DFT results

Crystal & System & Theory & Remark & Result \\
\hline
amorphous HfO$_{2}$ with 6.7 OH/nm² & H2O adsorbed on a full inhibitor layer of butanoic acid (bound by nPrCOOH + OH* → C4H7O2* + H2O; 5.0 per nm²), 10 Pa gas pressure, 1.19 nm² cell & transition-state theory on optB88-vdW//r2SCAN+rVV10 & r2SCAN+rVV10 missed its lab check on layers' densities and losses; one patch of a glass that a learned potential made & common logarithm of the fraction of sites occupied by the intact molecule at equilibrium at 250 °C, disregarding reactions -5.2 \\
bare (110) face of tungsten & MoCl5 adsorbed on a full inhibitor layer of benzoic acid (bound by PhCOOH → C7H5O2* + ½ H2; 2.0 per nm²), 10 Pa gas pressure, 1.48 nm² cell & transition-state theory on r2SCAN+rVV10 & not checked against measurements; the inhibitors move aside, over an unknown barrier; with estimated vibrations & common logarithm of the fraction of sites occupied by the intact molecule at equilibrium at 400 °C, disregarding reactions -0.5 \\